DFT-LDA predicts that Hf2Ti2NbN5 in Imm2 (remark: doubtful: it includes the strain energy of another functional's geometry) has a formation enthalpy of -2.03 eV per atom.

rev-vdW-DF2 gives PbWSe4 in P2/m a formation enthalpy of -0.23 eV per atom.

Measurements on TiSO5 (phase not stated) find a formation enthalpy of -1637 kJ/mol (298 K). SevenNet-0 (machine-learned potential) predicts that orthorhombic TiSO5 in Pnma, #62 has a formation enthalpy of -2.10 eV per atom.

DFT (PBE) predicts that tetragonal PbZrO2Se in P4/mmm, #123 has a formation enthalpy of -1.84 eV per atom.

PET-OMat-S (machine-learned potential) gives W6C5 in C2/m a formation enthalpy of 0.13 eV per atom.

Experimentally, SiO2 (phase not stated) has a formation enthalpy of -910.9 kJ/mol (298 K). r2SCAN meta-GGA gives beta-quartz silica (remark: doubtful: it includes the strain energy of another functional's geometry) a formation enthalpy of -3.05 eV per atom.

r2SCAN meta-GGA gives cubic BaAl2 in Fd-3m, #227 a formation enthalpy of -0.24 eV per atom.

DFT (PBE) gives Hf3NbO8 in P2/m (remark: doubtful: it includes the strain energy of another functional's geometry) a formation enthalpy of -3.17 eV per atom.

PET-OMat-S (machine-learned potential) predicts that orthorhombic NaKH2S2 in Pccm, #49 (remark: doubtful: it relaxed to a cell whose proportions differ from the given one's by over 8%) has a formation enthalpy of -0.74 eV per atom.

r²SCAN+rVV10 gives SnH4 in Cmcm (remark: doubtful: it includes the strain energy of another functional's geometry) a formation enthalpy of 0.21 eV per atom.

PW91 gives monoclinic WSiC2 in Pm, #6 (remark: doubtful: it includes the strain energy of another functional's geometry) a formation enthalpy of 0.24 eV per atom.

PET-OMAD-S (machine-learned potential) predicts that monoclinic GaAl5P6 in Cm, #8 has a formation enthalpy of -0.54 eV per atom.

PBE+U predicts that Sb2Co2Al2O9 in Pbam has a formation enthalpy of -2.15 eV per atom.

optB88-vdW predicts that hexagonal ReSeTe in P-6m2, #187 has a formation enthalpy of 0.11 eV per atom.

DFT (PBE) predicts that tetragonal Cu2SiPAs in P4mm, #99 has a formation enthalpy of 0.19 eV per atom.

PET-OMat-S (machine-learned potential) gives rhombohedral InGaPAs in R3m, #160 a formation enthalpy of -0.29 eV per atom.

r²SCAN+D3(BJ) gives monoclinic Al6N5P in Cm, #8 (remark: doubtful: it includes the strain energy of another functional's geometry) a formation enthalpy of -1.30 eV per atom.

WC gives NiZn in R-3m (started as CuPt type) a formation enthalpy of -0.18 eV per atom.

DFT (PBE) predicts that cubic Ga3AlN4 in P-43m, #215 has a formation enthalpy of -0.82 eV per atom.

r2SCAN meta-GGA predicts that VNbO4 in P21 has a formation enthalpy of -2.81 eV per atom.

rSCAN gives monoclinic SnSi2Ge3 in Cm, #8 (Cm configuration) (remark: doubtful: it includes the strain energy of another functional's geometry) a formation enthalpy of 0.07 eV per atom.

r2SCAN meta-GGA gives orthorhombic ZrTi3Si4 in Pmm2, #25 (remark: doubtful: it includes the strain energy of another functional's geometry) a formation enthalpy of -0.50 eV per atom.

revPBE gives cubic Ba2ZrTiO6 in Fm-3m, #225 (initialized in the R3m phase) (remark: doubtful: it includes the strain energy of another functional's geometry) a formation enthalpy of -2.99 eV per atom.

DFT-LDA predicts that monoclinic silver tetrachlorogallate in C2/m, #12 (remark: doubtful: it includes the strain energy of another functional's geometry) has a formation enthalpy of -0.98 eV per atom.